{"formula": "alpha-quartz SiO2", "sg": "P3221, #154", "case": "C substituting for O neighboring Zr substituting for Si (CO–ZrSi), defect charge of +2", "xc": "r2SCAN meta-GGA", "remark": "such values missed their lab check", "initial-state O 1s core-level shift ΔE_B with respect to the perfect crystal for the atom at 1.8 Å from the defect centre [eV]": 4.23, "initial-state O 1s core-level shift ΔE_B with respect to the perfect crystal for the atom at 1.9 Å from the defect centre [eV]": 1.63, "initial-state O 1s core-level shift ΔE_B with respect to the perfect crystal for the atom at 2.1 Å from the defect centre [eV]": 1.61, "initial-state Si 2p core-level shift ΔE_B with respect to the perfect crystal for the atom at 2.6 Å from the defect centre [eV]": 2.03, "initial-state O 1s core-level shift ΔE_B with respect to the perfect crystal for the atom at 2.7 Å from the defect centre [eV]": 2.85, "initial-state O 1s core-level binding energy shift relative to the defect-free crystal for an atom 3.4 Å from the defect center (4th highest value among 4 inequivalent site types at that distance) [eV]": 1.47}
{"formula": "monoclinic HfO2", "case": "As substituting for Hf (AsHf), defect charge of +1", "xc": "r2SCAN meta-GGA", "remark": "such values missed their lab check", "initial-state O 1s core-level shift ΔE_B with respect to the perfect crystal for the atom at 3.5 Å from the defect centre [eV]": 0.14, "initial-state O 1s core-level shift ΔE_B with respect to the perfect crystal for the atom at 3.7 Å from the defect centre [eV]": 0.22}